Simulation summary

Compound	Symmetry	System	Method	Remark	Result
cubic NiTl2OsO6	Fm-3m	neutral O vacancy, 40-atom cell	r2SCAN	not the ground state	average outward relaxation of the first-neighbor shell around the defect 0.127 angstrom; largest host-atom relaxation distance 0.187 angstrom
monoclinic In8P3AsSb4	Pm	neutral In vacancy (site 3 of 8), 32-atom cell	r2SCAN	-	average outward relaxation of the first-neighbor shell around the defect -0.190 angstrom; largest host-atom relaxation distance 0.465 angstrom
BaCuBi	P63/mmc	neutral Ba vacancy, 24-atom cell	r2SCAN	-	average outward relaxation of the first-neighbor shell around the defect -0.020 angstrom; largest host-atom relaxation distance 0.052 angstrom
Ca2AgAl7	P4mm	neutral Ag vacancy, 40-atom cell	r2SCAN	-	average outward relaxation of the first-neighbor shell around the defect -0.082 angstrom; largest host-atom relaxation distance 0.090 angstrom
trigonal Mg4Zn4S5Se3	P3m1	neutral Zn vacancy (site 1 of 4), 48-atom cell	r2SCAN	-	average outward relaxation of the first-neighbor shell around the defect 0.116 angstrom; largest host-atom relaxation distance 0.193 angstrom
hexagonal ScPt2Zn3	P6/mmm	neutral Zn vacancy, 36-atom cell	r2SCAN	-	average outward relaxation of the first-neighbor shell around the defect -0.118 angstrom; largest host-atom relaxation distance 0.253 angstrom
tetragonal Zr2TaRh	P4/mmm	neutral antisite Zr on the Ta sublattice, 32-atom cell	r2SCAN	-	average outward relaxation of the first-neighbor shell around the defect 0.021 angstrom; largest host-atom relaxation distance 0.051 angstrom
cubic InNiSb	F-43m	neutral antisite Sb on the Ni sublattice, 24-atom cell	r2SCAN	-	average outward relaxation of the first-neighbor shell around the defect 0.225 angstrom; largest host-atom relaxation distance 0.268 angstrom
monoclinic Ti3Ta2Nb2N7	Cm	neutral N vacancy (next to 3 Nb, 2 Ta and 1 Ti), 42-atom cell	r2SCAN	-	average outward relaxation of the first-neighbor shell around the defect 0.029 angstrom; largest host-atom relaxation distance 0.084 angstrom
tetragonal CsMg4Bi3	P4/mmm	neutral Bi vacancy (4-fold site), 32-atom cell	r2SCAN	-	average outward relaxation of the first-neighbor shell around the defect -0.147 angstrom; largest host-atom relaxation distance 0.148 angstrom
cubic TiFeNiAl	F-43m	neutral Al vacancy, 32-atom cell	r2SCAN	-	average outward relaxation of the first-neighbor shell around the defect -0.011 angstrom; largest host-atom relaxation distance 0.036 angstrom
filled skutterudite ThFe4P12	-	neutral antisite Fe on the P sublattice, 34-atom cell	PBEsol	-	average outward relaxation of the first-neighbor shell around the defect -0.047 angstrom; largest host-atom relaxation distance 0.172 angstrom
monoclinic ZnAl4GeN6	Cm	neutral Al vacancy (site 1 of 2), 36-atom cell	r2SCAN	-	average outward relaxation of the first-neighbor shell around the defect 0.250 angstrom; largest host-atom relaxation distance 0.298 angstrom
TiPt2SSe5	P3m1	neutral Se vacancy (site 2 of 5), 36-atom cell	r2SCAN+D3(BJ)	-	average outward relaxation of the first-neighbor shell around the defect 0.049 angstrom; largest host-atom relaxation distance 0.085 angstrom
rhombohedral Ca4HfNb3N8	R-3m	neutral Nb vacancy, 32-atom cell	r2SCAN	-	average outward relaxation of the first-neighbor shell around the defect 0.160 angstrom; largest host-atom relaxation distance 0.254 angstrom
trigonal Mg3ScZn8	P3m1	neutral antisite Sc on the Mg sublattice (next to 1 Mg, 3 Sc and 12 Zn), 36-atom cell	r2SCAN	-	average outward relaxation of the first-neighbor shell around the defect -0.009 angstrom; largest host-atom relaxation distance 0.034 angstrom
orthorhombic Mg4La2PtCu	Amm2	neutral La vacancy (next to 10 Mg and 3 Pt), 32-atom cell	r2SCAN	-	average outward relaxation of the first-neighbor shell around the defect -0.062 angstrom; largest host-atom relaxation distance 0.191 angstrom
triclinic Zr6B2CS3	P-1	neutral antisite C on the B sublattice, 36-atom cell	r2SCAN	-	average outward relaxation of the first-neighbor shell around the defect -0.037 angstrom; largest host-atom relaxation distance 0.046 angstrom
MgVGe	P4/nmm	neutral V vacancy, 24-atom cell	r2SCAN	-	average outward relaxation of the first-neighbor shell around the defect -0.015 angstrom; largest host-atom relaxation distance 0.134 angstrom
CrMnRh6	P-6m2	neutral Cr-on-Rh antisite (site 2 of 2), 24-atom cell	r2SCAN	-	average outward relaxation of the first-neighbor shell around the defect -0.004 angstrom; largest host-atom relaxation distance 0.090 angstrom
triclinic Si7Ge3Sn4	P1	neutral Ge vacancy (next to 3 Si and 1 Sn), 28-atom cell	r2SCAN	doubtful: the result may have an error that comes from the set-up or the analysis	average outward relaxation of the first-neighbor shell around the defect -0.520 angstrom
tetragonal La2Pd4AgSb3	P-4m2	neutral Sb vacancy (4-fold site), 30-atom cell	r2SCAN	-	average outward relaxation of the first-neighbor shell around the defect -0.820 angstrom; largest host-atom relaxation distance 1.472 angstrom
TaNbCo4	P-6m2	neutral Ta vacancy, 36-atom cell	r2SCAN	-	average outward relaxation of the first-neighbor shell around the defect -0.043 angstrom; largest host-atom relaxation distance 0.240 angstrom
monoclinic NaHf2VF11	C2/m	neutral F vacancy (site 1 of 5), 30-atom cell	HSE06	-	average outward relaxation of the first-neighbor shell around the defect -0.052 angstrom; largest host-atom relaxation distance 0.316 angstrom